Computed values

crystal & system & theory & remark & result \\
\hline
reaction (CH3)2NNH2* → N(CH3)2* + NH2* on Mo(110) precovered with 4.5 N(CH3)2 per nm² & A = 1.12 nm² & optB88-vdW//rev-vdW-DF2 & the same calculation in rev-vdW-DF2 missed its lab check on clean surfaces' barriers; the layer rearranges into a higher form than its reference, and a lower one may exist; any barrier to entering the layer is left out; only an estimate, as no saddle converged & transition-state energy relative to the gas-phase reactant -0.09 eV \\
reaction Ir(cod)(Cp)* → Ir(cyclo[CCHCHCHCH])(cod)* + H* on Ir(111) precovered with 5.6 CO per nm² & 1.61 nm² cell, cod: 1,5-cyclooctadiene & rev-vdW-DF2 & this method missed its lab check on clean surfaces' barriers; the barrier may be too low, as DFT didn't follow the whole path; any barrier to entering the layer is left out & transition-state energy relative to the gas-phase reactant -1.13 eV \\
the reaction Ru(CH2CHCHCH2)(PhEt)* → Ru(cyclo[C(CHCH3)CHCHCHCHCH])(CH2CHCHCH2)* + H* on Ru(0001) precovered with 7.5 CO per nm² & 1.59 nm² cell, PhEt: ethylbenzene & rev-vdW-DF2 & this method missed its lab check on clean surfaces' barriers & transition-state energy relative to the gas-phase reactant -1.51 eV; difference in gas-referenced transition-state energy between the covered and clean surfaces (covered − clean) 1.41 eV \\
reaction Rh(EtCp)(chd)* → Rh(cyclo[C(CHCH3)CHCHCHCH])(chd)* + H* on Rh(111) precovered with 1.3 (EtCp) per nm² & 1.57 nm² cell, chd: 1,3-cyclohexadiene & RPBE//rev-vdW-DF2 & any barrier to entering the layer is left out & transition-state energy relative to the gas-phase reactant 1.68 eV \\